{"formula": "TiN(001)–monoclinic HfO₂(010)–TiN(001) sandwich structure", "case": "Ti atom (bonded to 1 H at 1.85 Å and 5 N at 2.01 to 2.18 Å; bonded to the added H; in the electrode's outer plane) at interstitial H (1.7 Å into the monoclinic HfO2(010) from the electrode's outer plane) in a stack", "xc": "LAK ΔSCF on r2SCAN geometries", "remark": "atoms' shifts narrowly missed their lab check; one small model of the interface; the stack has a lower, rebuilt form; includes a wider rearrangement of the stack; atoms move off their sites", "Ti 2p chemical shift relative to the same atom in the absence of the defect [eV]": -0.15}
{"formula": "amorphous ZrO₂ sandwiched between TiN(001) electrodes with 5.2 additional O atoms/nm²", "case": "Ti atom (bonded to 2 O at 1.86 to 2.00 Å and 5 N at 2.10 to 2.42 Å; bonded to the added O; in the electrode's outer plane) at interstitial O (1.9 Å into the amorphous ZrO2 from the electrode's outer plane) in a stack", "xc": "LAK ΔSCF on r2SCAN geometries", "remark": "atoms' shifts narrowly missed their lab check; one small model of the interface; includes a wider rearrangement of the stack", "Ti 2p chemical shift relative to the same atom in the absence of the defect [eV]": 0.30}
{"formula": "anatase titanium(IV) oxide", "case": "vacant O site next to interstitial H (Va_O–Hᵢ), charge +1, atom: Ti with 5 O at 1.84 to 1.98 Å and 1 H at 2.03 Å, 2.0 Å from the defect", "xc": "PBEsol ΔSCF on r2SCAN geometries", "remark": "such values missed their lab check, which had only other elements; the H fills the vacancy", "ΔE_B(Ti 2p) relative to the perfect crystal [eV]": -0.17}